NiCp(NO) adsorbed on Ni-terminated δ-Ni2Si(100) (axes b < a < c) precovered with 5.7 CH3 per nm² (cell cross-section 1.05 nm^2) was studied in r²SCAN+rVV10//rev-vdW-DF2 (remark: the same calculation in rev-vdW-DF2 missed its lab check on clean surfaces; the layer rearranges into a higher form than its reference, and a lower one may exist), where its adsorption energy (negative if bound) equals -1.76 eV.
Within r²SCAN, a chlorine–iron defect pair (ClO–FeGa) in beta-Ga₂O₃ (space group No. 12) (charge-state-specific ground-state geometry) (remark: the supercell may bias an open shell's anisotropy; not checked against measurements) is found to have a lowest principal value of the elastic dipole (positive if it expands the crystal) (charge 0) of 13.2 eV, a middle principal value of the elastic dipole (positive if it expands the crystal) (charge 0) of 15.7 eV and a highest principal value of the elastic dipole (positive if it expands the crystal) (charge 0) of 18.1 eV.
Within r²SCAN, Ga on In's site next to Mo on In's site in bixbyite In2O3 (space group Ia-3) (in its lowest form at each charge) (remark: not checked against measurements) is found to have a lowest principal value of the elastic dipole (positive if it expands the crystal) (charge +3, Fermi level at the valence band top) of -9.2 eV, a middle principal value of the elastic dipole (positive if it expands the crystal) (charge +3, Fermi level at the valence band top) of -5.8 eV and a highest principal value of the elastic dipole (positive if it expands the crystal) (charge +3, Fermi level at the valence band top) of -3.2 eV.
a C adatom on Mo(100) was studied in r²SCAN+rVV10 (remark: not checked against measurements; probably depends on the cell's size; the slab's magnetism may be an artefact), where its adsorption energy from the free atom (negative if bound) equals -9.028 eV.
An ordered monolayer of the carboxylic acid C13H26O2 (R-COOH → RCOO* + ½ H2, R = dodecyl) on bare WC(0001), ending in W (coverage 3.9 molecules nm⁻², 2 per surface cell) was studied in BEEF-vdW on rev-vdW-DF2 geometries (remark: not checked against measurements; a carboxylate has bent over, and binds through its carbon too), where its reaction energy per molecule (from the uncoated surface and the gas, negative if favourable) equals -2.19 eV.
Within r²SCAN-D4/SMD//B3LYP-D4, the aqueous cleavage of the Si-Si bond of SiH(SiH3)F-SiH3 (a cluster model of silicon) by OH⁻ (3 further explicit waters, etchant at 1 mol/L, an alternative to the lowest path found, associative path) (remark: this method missed its lab check) is found to have a Gibbs energy barrier at 25 °C (largest rise from the reactants or any minimum reached first) of 29.9 kJ/mol.
Within binary-encounter-Bethe (BEB) theory on G0W0 levels//ωB97X-D3(BJ), gaseous Mo(NtBu)F2 (name: (tert-butylimido)difluoromolybdenum) (remark: not checked against measurements) is found to have a total electron-impact ionization cross section at 10 eV of 0.151 Å², a total electron-impact ionization cross section at 12 eV of 0.637 Å², a total electron-impact ionization cross section at 15 eV of 2.14 Å², a total electron-impact ionization cross section at 20 eV of 6.47 Å², a total electron-impact ionization cross section at 30 eV of 12.9 Å² and a total electron-impact ionization cross section at 50 eV of 18.6 Å².
Within HSE06-D3(BJ)//r²SCAN+rVV10, the etch step (*N)SiF3 + HF(g) + H2O(g) → *NH + H2O(g) + SiF4(g) (HF breaking the last Si-N back bond, with H2O as the proton's relay; once the site has reacted with 2 HF) on OH/NH-terminated β-Si₃N₄(0001) (6.0 OH/nm², 6.0 NH/nm²) (supercell cross-section 1.50 nm²) (remark: one edge is a state of the slab's back; the reference surface relaxed to a lower form; the surface is metastable, as it has a lower form) is found to have a lowest unoccupied level of the slab (before the step, relative to vacuum) of -2.36 eV.
Within DD-RSH-CAM, iridium replacing lead (IrPb) in O₆Pb₂TiZr (space group No. 160) (substitutional site 3a, coordination number 9 with O ligands, mean bond length at the site 2.77 Å) (remark: a lower state may be missing) is found to have a zero phonon line (electron capture at charge 0) of 2.22 eV, a relaxation energy (electron capture at charge 0) of 0.97 eV, a mean phonon energy (electron capture at charge 0) of 62 meV, a lower bound on the Huang Rhys factor (electron capture at charge 0) of 15.5, a classical barrier to nonradiative capture (electron capture at charge 0) of 0.40 eV and an emission peak if radiative (electron capture at charge 0) of 1.25 eV.
Erbium replacing silicon (ErSi) in hafnon (HfO₄Si) (chemical potentials referenced to the elemental phases) was studied in HSE06 (remark: the guest's 4f shell is frozen; not checked against measurements), where its formation energy with Fermi level in mid gap equals 2.96 eV, its most stable charge with Fermi level in mid gap equals -1 e, its formation energy with Fermi level at valence band top (charge 0) equals 4.94 eV and its formation energy with Fermi level at valence band top (charge -1) equals 6.58 eV.
Within PBEsol ΔSCF on r²SCAN+rVV10 geometries, a Cl atom (bonded to Ta; Cl-Ta 2.37 Å) of intact adsorbed TaCl5 on bare (111)-oriented aluminum surface (areal coverage of 0.91 per square nanometer) (remark: its lab check passed, but had no case like this; a charge-transfer final state, so the main line may lie higher) is found to have a core-level Cl 2p3/2 binding energy (from the Fermi level, calibrated to one measured line) of 197.56 eV.
the reaction SiH2I2* → SiHI2* + H* on Si-terminated PtSi(011) (axes b < a < c) precovered with 3.8 CH3 per nm² (cell cross-section 1.58 nm^2) was studied in harmonic transition-state theory on r²SCAN+rVV10//rev-vdW-DF2 (remark: the same calculation in rev-vdW-DF2 missed its lab check on clean surfaces' barriers), where its log10 of the forward rate constant in s⁻¹ (200 °C) equals 10.3, its log10 of the forward rate constant in s⁻¹ (300 °C) equals 10.6, its log10 of the forward rate constant in s⁻¹ (400 °C) equals 10.9 and its log10 of the backward rate constant in s⁻¹ (300 °C, per site at unit coverages) equals -3.5.
Within r²SCAN, the (10-10) surface of NTa (space group No. 189) (ε-phase structure, 18.0 Å slab, with a stepped cut in a cell of 2.91 × 10.40 Å, on one of the slab's two faces, for the Ta atom 1.56 Å below the outermost atom) (remark: r2SCAN probably overstates the clean faces' magnetism; may depend on the slab's thickness) is found to have a Bader charge of 1.30 e and a shortest Ta-N distance of 2.136 Å.
Within PBEsol, planar-constrained hexagonal h-GaN with 25% of the cations replaced by Zn and 8.33% by W (fully relaxed, single Ga₃₂Zn₁₂W₄N₄₈ SQS) (remark: not checked against measurements) is found to have a lattice constant a of 3.339 Å and a lattice constant c of 4.756 Å.
An In atom (bonded to 6 O; 3.91 Å from the defect) at interstitial H (charge -1; as H on metal; nearest metals In at 1.8 Å, In at 2.3 Å, Ga at 2.4 Å, Ga at 2.6 Å and Ga at 2.9 Å) in a-In-Ga-O (cation ratio In:Ga = 3:1) was studied in HSE06 on r²SCAN geometries (remark: such values missed their lab check, which had only other elements; a learned potential made the glass; it may ionize in a larger cell; usually not the lowest form at this charge; the sign means little, as η is near 1), where its quadrupole coupling C_Q of ¹¹⁵In equals 180 MHz.
Within G0W0@ωB97X-D3(BJ)//ωB97X-D3(BJ), gaseous MoCl(CO)4 (name: tetracarbonylchloromolybdenum) (remark: not checked against measurements) is found to have a binding energy of occupied level 19 (counted from the highest, with levels of like energy grouped) of 35.9 eV.
Within rev-vdW-DF2, solid Co2(C8H17N2)4 (C8H17N2 has SMILES CC[N-]C(C)=NC(C)(C)C) (molecular crystal, space group P21/c, Z = 4 in the primitive cell) is found to have a mean Co-N bond length of 2.033 Å, a shortest intermolecular H-H contact of 2.12 Å, a shortest intermolecular C-H contact of 2.75 Å and a shortest intermolecular C-C contact of 3.58 Å.
An O atom (neighbours Ga at 1.85 Å (which has 4 O), Ga at 1.89 Å (4 O), Zn at 2.03 Å (4 O); 2.53 Å from the defect) at an O vacancy (charge +2; the missing O was bonded to 1 In, 1 Ga and 1 Zn; nearest metals Zn at 2.4 Å, In at 2.5 Å, Ga at 2.7 Å, Zn at 3.0 Å and In at 3.2 Å) in amorphous InGaZnO4 of low density (5.53 g/cm³) (1 eV broadening, energy scale calibrated to ZnO's measured peak) was studied in r²SCAN with half a core hole (remark: such values missed their lab check; a learned potential made the glass), where its onset of the O K-edge absorption (where the cross-section reaches 0.25 Mb) equals 532.90 eV, its centroid of the O K-edge absorption (over 528 to 548 eV) equals 538.70 eV and its peak energy of the O K-edge absorption (the only peak) equals 535.7 eV.
Within HSE06 on r²SCAN geometries, an O atom (bonded to 4 Zn; 3.58 Å from the defect) at an O vacancy (charge 0; the missing O was bonded to 5 Zn; nearest metals Zn at 1.9 Å, Zn at 2.0 Å, Zn at 2.1 Å, Zn at 2.4 Å and Zn at 2.6 Å) in a-Ga-Zn-O (cation ratio Ga:Zn = 1:5) (remark: such values missed their lab check; a learned potential made the glass) is found to have a quadrupole coupling C_Q of ¹⁷O of -2.64 MHz.
decomposition of adsorbed RhCl(PF₃)₂ to adsorbed RhCl(PF₃) and adsorbed PF₃ on Rh(211) with 11.2 preadsorbed B atoms per nm² (cell cross-section 1.78 nm^2) was studied in RPBE//rev-vdW-DF2 (remark: the surface itself rearranges), where its energy of the transition state relative to the gas-phase reactant equals -2.08 eV.
A suspended 0.48 nm diameter [100]-oriented nanowire of Al₂Au (space group No. 225) (6 atoms per unit cell, composition Al₄Au₂, T = 300 K, transport along the wire axis) was studied in RPBE on rescaled r²SCAN geometries (remark: not checked against measurements), where its ballistic conductance equals 2.97 G₀, its ballistic conductance per cross-sectional area equals 1.24 ×10¹⁵ S/m², its ratio to the bulk's ballistic conductance per area equals 1.71 and its ratio to the bulk's conductivity (at the same constant relaxation time) equals 1.33.
Within HSE06-D3(BJ)//r²SCAN+rVV10, the reaction SnI3* + F* + HI(g) → SnI4* + HF(g) at a top Sn atom (originally bonded to 6 F) on SnF₄(001) slab (1.65 nm^2 surface supercell) (remark: not checked against measurements; a state may be metastable) is found to have a reaction energy of the ligand's uptake of -0.45 eV.
Within r²SCAN ΔSCF on r²SCAN+rVV10 geometries, a Cl atom (bonded to Ta, and to Ti of the surface; one of 2 alike) of intact adsorbed TaCl5 on bare anatase TiO2(101) (coverage 0.86 per nm²) (remark: not checked against measurements) is found to have a core-level Cl 2p3/2 binding-energy shift (relative to Cl bonded to Ta in gaseous TaCl5, a mean over 5 such atoms) of -1.99 eV, an initial-state part of the Cl 2p3/2 shift (relative to Cl bonded to Ta in gaseous TaCl5, a mean over 5 such atoms) of -0.77 eV and a final-state (screening) part of the Cl 2p3/2 shift (relative to Cl bonded to Ta in gaseous TaCl5, a mean over 5 such atoms) of -1.22 eV.
Within r²SCAN, a Ga atom (bonded to 4 O at 1.86 to 1.92 Å) in amorphous indium gallium zinc oxide with an atomic ratio of In:Ga:Zn = 2:1:1 (no defects, quench #8) (remark: such values missed their lab check; a learned potential made the glass) is found to have a quadrupole coupling C_Q of ⁷¹Ga of 14.8 MHz and a field-gradient asymmetry η of 0.81.
gaseous SiOBr (name: bromooxosilicon) was studied in binary-encounter-Bethe (BEB) theory on G0W0 levels//ωB97X-D3(BJ) (remark: this method missed its lab check), where its peak total electron-impact ionization cross section equals 8.57 Å².
monoclinic P21/c HfO₂ co-doped with Y (9.38%) and P (9.38%) on the cation sublattice (fully relaxed, single Hf₂₆Y₃P₃O₆₄ SQS) was studied in HSE06 on r²SCAN+rVV10 geometries (remark: not checked against measurements), where its computed band gap (counting any defect levels) equals 5.38 eV.
the aqueous cleavage of the Si-O bond of Si(OH)2-O in the ring Si(OH)2O(SiH2O)3 (a cluster model of SiO2) by HO2⁻ (keeping its O-O bond) (3 additional explicit water molecules, 1 M etchant, associative mechanism) was studied in ωB97M-V/C-PCM//B3LYP-D4 (remark: this method missed its lab check; the change with temperature is unreliable), where its log10 of the Eyring rate per bond in s⁻¹ (80 °C, 1 mol/L of etchant) equals 4.2.
Ordered C-for-Ge substitution (1 per 16 Ge sites) in Ge (space group No. 227) (F-43m Ge₁₅C cell, zero net charge, [111] tensile loading, transverse and shear stresses relaxed) was studied in r²SCAN, where its transverse strain (along [1-10], at 1% tensile strain) equals -0.2 %, its transverse strain (along [1-10], at 2.5% tensile strain) equals -0.4 %, its transverse strain (along [1-10], at 5% tensile strain) equals -0.7 %, its transverse strain (along [1-10], at 7.5% tensile strain) equals -1.0 %, its transverse strain (along [1-10], at 10% tensile strain) equals -1.2 % and its transverse strain (along [1-10], at 12.5% tensile strain) equals -1.4 %.
Within rev-vdW-DF2, the reaction IrF6* → IrF5* + F* on Si-terminated IrSi(011) (axes b < a < c) precovered with 3.8 N(CH3)2 per nm² (1.57 nm² cell) (remark: this method missed its lab check on clean surfaces' barriers; the layer rearranges into a higher form than its reference, and a lower one may exist) is found to have an activation barrier from the adsorbed reactant of 0.43 eV.
the elementary step RuCl₂(CO)₃* + Zn* ⟶ RuCl(CO)₃* + ZnCl* on Zn-precovered Ru(0001) at 15.7 Zn per nm² (cell cross-section 1.59 nm^2) was studied in RPBE//rev-vdW-DF2 (remark: the clean surface's cell may differ in width; the clean surface's value is doubtful; it binds differently on the clean surface), where its energy of the transition state less that on the clean surface, both relative to the gas equals 2.70 eV.
The tantalum interstitial (Taᵢ) in Si-I (defect charge +2, spin moment 3 μ_B, phonon-electron scattering not included) was studied in r²SCAN + T-matrix and Boltzmann transport (remark: this method missed its lab check on dopants that give free carriers; leaves out scattering by the defect's spin or reorientation), where its lattice thermal conductivity at 300 K (1e17 defects/cm³) equals 164 W/(m K), its lattice thermal conductivity at 300 K (1e18 defects/cm³) equals 154 W/(m K), its lattice thermal conductivity at 300 K (1e19 defects/cm³) equals 113 W/(m K) and its lattice thermal conductivity at 300 K (1e20 defects/cm³) equals 47.8 W/(m K).
interstitial H near the interface of nitrided SiO₂ on 4H-SiC(11-20) (2.3 Å into the amorphous SiO2 from interface 1, bonded to 1 N at charge +1, bonded to 1 Si at charge -1, Fermi level at the VBM of 4H-SiC, against H2 molecules) was studied in HSE06 (remark: one site in one model; its depth differs with its charge; not checked against measurements), where its formation energy (charge +1) equals -1.40 eV and its formation energy (charge -1) equals 4.10 eV.